Calculated properties

1. OH-terminated monoclinic HfO<sub>2</sub>(001) (7.6 bridging OH nm⁻²), band of the antisymmetric Hf-O stretch of OH bonded to two Hf (3 modes per cell) at the reacting site after the step O-H* + HfCl4 → O-HfCl3* + HCl, simulation cell of 1.1 nm²: r²SCAN+rVV10 (remark: such values missed their lab check in r2SCAN+rVV10; the product may have lower forms; less sure, as it couples to atoms that were held) harmonic wavenumber of the band's lowest mode 525 cm-1, harmonic wavenumber of the band's highest mode 556 cm-1, harmonic wavenumber (as seen by a field normal to the surface) 545 cm-1, harmonic wavenumber (as seen by a field parallel to the surface) 553 cm-1